When a carbon atom occupying a zinc lattice site (C_{Zn}) in stannite Cu₂ZnGeS₄ (1 in 5) is calculated with r2SCAN+D3(BJ)-ATM, the substitution energy E_sub is 6.8 eV.

When Fe substituting for Ir (next to 7 Ir and 5 Ti) in TiIr2 [C2/m] (1 in 24) is calculated with PET-OMat-S (machine-learned potential), the substitution energy E_sub is 0.9 eV.

When a vanadium atom occupying a zirconium lattice site (site 2 of 2) in Zr₃Ni₄Bi₂Sb₂ [No. 42] (1 in 9) is calculated with PBEsol, the substitution energy E_sub is 2.3 eV.

We ran PBEsol on Cu substituting for Ti in Ti2Ag [I4/mmm] (1 in 18) and found that its substitution energy E_sub is 0.6 eV.

We ran r2SCAN+D3(BJ) on a polonium atom occupying a tellurium lattice site (Po_{Te}) (next to 4 Ag and 2 Sb) in Ag₃SbTe₄ [No. 12] (1 in 12) and found that its substitution energy E_sub is 0.2 eV.

We ran r2SCAN on a lead atom occupying a silver lattice site (Pb_{Ag}) in Ag₂O₃ [No. 43] (1 in 12) and found that its substitution energy E_sub is -2.4 eV.

When a lead atom occupying a gallium lattice site (Pb_{Ga}) in In₂GaP₂Sb [No. 44] (1 in 5) is calculated with r2SCAN, the substitution energy E_sub is 1.9 eV.

We ran r2SCAN on a niobium atom occupying a molybdenum lattice site (Nb_{Mo}) in MoFeIr₆ [No. 123] (1 in 4) (remark: not the ground state) and found that its substitution energy E_sub is -1.2 eV.

We ran PBEsol on Be substituting for Cu in MgCu2SiSe4 [Pmn21] (1 in 8) and found that its substitution energy E_sub is 0.6 eV.

We ran r2SCAN on a copper atom occupying a cobalt lattice site (Cu_{Co}) in Y₂CoZn [No. 225] (1 in 8) and found that its substitution energy E_sub is -0.7 eV.

When a germanium atom occupying a bismuth lattice site (Ge_{Bi}) in ScTl₂BiS₄ [No. 10] (1 in 4) is calculated with r2SCAN, the substitution energy E_sub is 1.0 eV.

We ran PBEsol on an indium atom occupying a copper lattice site (In_{Cu}) (site 2 of 2) in enargite (Cu₃AsS₄) (1 in 12) and found that its substitution energy E_sub is 0.3 eV.

When a bismuth atom occupying a zinc lattice site (Bi_{Zn}) in BeZnSi₂P₄ [No. 82] (1 in 5) is calculated with PBEsol, the substitution energy E_sub is 3.3 eV.

When a selenium atom occupying an aluminum lattice site (Se_{Al}) in 2H-CuAlO₂ [No. 194] (1 in 8) is calculated with PBEsol (remark: doubtful), the substitution energy E_sub is 9.7 eV.

When a silver atom occupying a zinc lattice site (Ag_{Zn}) in CaScZn₄ [No. 216] (1 in 16) is calculated with PBEsol, the substitution energy E_sub is 0.1 eV.

When a silicon atom occupying an arsenic lattice site (Si_{As}) in Ga₄P₂AsSb [No. 6] (1 in 4) is calculated with r2SCAN+D3(BJ)+SOC (remark: doubtful), the substitution energy E_sub is 1.2 eV.

When a gallium atom occupying a zinc lattice site (Ga_{Zn}) (14-fold site) in LaPd₄Zn₈ [No. 12] (1 in 16) is calculated with HSE06, the substitution energy E_sub is -0.3 eV.

When an antimony atom occupying a tin lattice site (Sb_{Sn}) in MgTl₂SnS₄ [No. 121] (1 in 4) is calculated with r2SCAN, the substitution energy E_sub is 1.6 eV.

When an arsenic atom occupying a silicon lattice site (As_{Si}) in CrB-type YSi (1 in 16) is calculated with PBEsol, the substitution energy E_sub is -0.4 eV.

When a tungsten atom occupying a chromium lattice site (W_{Cr}) in C40 CrSi₂ [No. 180] (1 in 9) is calculated with WC (remark: doubtful: it includes the strain energy of another functional's geometry), the substitution energy E_sub is 0.4 eV.

We ran optB88-vdW on a chlorine atom occupying an oxygen lattice site (Cl_{O}) in Ba₂LaRuO₆ [No. 148] (1 in 18) (remark: not the ground state; doubtful: it includes the strain energy of another functional's geometry) and found that its substitution energy E_sub is 1.2 eV.

When a sulfur atom occupying a phosphorus lattice site (S_{P}) in ZnGePAs [No. 9] (1 in 8) is calculated with PET-OMat-S (machine-learned potential), the substitution energy E_sub is 0.0 eV.

When a lead atom occupying an antimony lattice site (Pb_{Sb}) (5-fold site) in Sr₂MgIr₄Sb₃ [No. 115] (1 in 12) is calculated with HSE06, the substitution energy E_sub is 1.2 eV.

We ran optPBE-vdW on an iridium atom occupying a platinum lattice site (Ir_{Pt}) (next to 8 Pt and 4 Zn) in Pt₅Pd₂Zn [No. 139] (1 in 25) and found that its substitution energy E_sub is 0.4 eV.

When a selenium atom occupying a phosphorus lattice site (Se_{P}) (6-fold site) in Mo₂P₃ [No. 187] (1 in 21) is calculated with r2SCAN, the substitution energy E_sub is 1.7 eV.

We ran PBEsol on a scandium atom occupying a tantalum lattice site (Sc_{Ta}) (site 2 of 2) in TaIr [No. 51] (1 in 12) and found that its substitution energy E_sub is 0.0 eV.

When a molybdenum atom occupying a hafnium lattice site (Mo_{Hf}) in Hf₂S [No. 164] (1 in 18) is calculated with HSE06, the substitution energy E_sub is 2.6 eV.

When a molybdenum atom occupying a titanium lattice site (Mo_{Ti}) in Ti₂NbSn [No. 123] (1 in 16) is calculated with PBEsol, the substitution energy E_sub is 0.6 eV.

When an iridium atom occupying a rhodium lattice site (Ir_{Rh}) in V₆RhPt [No. 200] (1 in 4) is calculated with MS1 (remark: doubtful: it includes the strain energy of another functional's geometry), the substitution energy E_sub is -0.7 eV.

We ran PET-OMat-S (machine-learned potential) on a copper atom occupying a rhodium lattice site (Cu_{Rh}) in SrRhNiGa₂ [No. 119] (1 in 5) and found that its substitution energy E_sub is 1.1 eV.

When a cadmium atom occupying a germanium lattice site (Cd_{Ge}) in inverse Heusler Fe₂CoGe (1 in 8) is calculated with PBEsol, the substitution energy E_sub is 2.1 eV.

We ran HSE06 on a scandium atom occupying a barium lattice site (Sc_{Ba}) in Ba₃W₂O₉ [No. 167] (1 in 6) and found that its substitution energy E_sub is 2.3 eV.